Calculated properties

* Sc5Ge3 (space group P63/mcm), W substituting for Sc (8-fold site), 1 in 20: WC (remark: doubtful: it includes the strain energy of another functional's geometry) energy of substitution 1.75 eV
* AuAg2In (space group I-4m2), Cd substituting for In, 1 in 8: DFT (PBEsol) energy of substitution -0.03 eV
* As$_2$In$_3$P (space group P2$_1$), substitutional Sn impurity at the In site ($\mathrm{Sn_{In}}$) (site 2 of 3), site fraction 1/12: DFT (r2SCAN) (remark: doubtful) energy of substitution 1.22 eV
* gallium sesquisulfide (space group I4$_1$md), substitutional Zn impurity at the Ga site ($\mathrm{Zn_{Ga}}$), site fraction 1/16: hybrid DFT (HSE06) (remark: doubtful: the cell isn't fully relaxed) energy of substitution 1.79 eV
* La4Ni3Sb8 (space group Fmm2), Pb substituting for Sb (site 3 of 3), 1 in 16: DFT (PBEsol) energy of substitution 1.07 eV
* Ge3Si (space group R3m), Al substituting for Ge (site 1 of 6), 1 in 24: DFT-LDA (remark: doubtful: it includes the strain energy of another functional's geometry) energy of substitution 0.36 eV
* silver zinc iodide (space group Pmn2$_1$), substitutional Hg impurity at the Zn site ($\mathrm{Hg_{Zn}}$), site fraction 1/4: DFT (PBEsol) energy of substitution 0.80 eV
* AuTi$_4$Zn (space group P4/mmm), substitutional Zr impurity at the Ti site ($\mathrm{Zr_{Ti}}$) (next to 8 Ti and 4 Zn), site fraction 1/16: rVV10 (remark: doubtful: it includes the strain energy of another functional's geometry) energy of substitution 0.14 eV